Simulation summary

According to HSE06 ΔSCF on r²SCAN geometries, La on Hf's site next to interstitial H in monoclinic HfO2 (space group P21/c) (charge 0, atom: O with 2 Hf at 1.98 to 2.10 Å and 1 La at 2.24 Å, 2.2 Å from the defect) (remark: such values missed their lab check) has an O 1s BE shift referenced to the same crystallographic site in the pristine host of -0.38 eV and an O 1s core-level binding energy shift relative to the average over O sites in the perfect crystal of -0.64 eV.